Simulation summary

Hg3CdS2Se2 (Cmm2), same cell size and shape as Hg3ZnS2Se2 by HSE06 -> computed minimum direct band gap 0.583 eV, median photon energy of the optical transitions 4.413 eV
C26H16O2 (P2_1/c), +3% (010) biaxial strain, out-of-plane dimension fixed by HSE06+D3(BJ) (remark: doubtful: the cell isn't fully relaxed) -> computed minimum direct band gap 2.676 eV, orientationally averaged effective hole mass (harmonic average) 2.329 m_0, strain energy Es 0.951 meV/atom, mean in-plane stress σ∥ (positive = tensile) 0.447 GPa
BiCuHf2N4 (Cmcm) by HSE06 -> computed minimum direct band gap 1.345 eV
Ga3AlP2SbAs (P1), under 2 GPa pressure by ωB97X -> computed minimum direct band gap 5.319 eV
Cs2PbBr4 (C2/m), on the lattice of Rb2PbBr4 by HSE06 -> computed minimum direct band gap 3.999 eV
In2GaAlP4 (R3m) by LAK -> computed minimum direct band gap 1.698 eV
SnGe2SeTe2 (Cm), -0.75% uniaxial strain along [010] by HSE06@PBE -> computed minimum direct band gap 0.726 eV
TlSbF8 (Amm2) by DSH -> computed minimum direct band gap 6.234 eV, median photon energy of the optical transitions 15.97 eV
Sr3SnH2 (Cmcm) by HSE06 -> computed minimum direct band gap 0.571 eV
CoRhCl6 (R-3), under 12 GPa pressure by r2SCAN -> computed minimum direct band gap 0.487 eV
SrTa2As2O11 (Cm), same cell size and shape as SrTa2V2O11 by rSCAN -> computed minimum direct band gap 3.135 eV
C2H6Hg (P2_1/c) by LDA -> computed minimum direct band gap 4.063 eV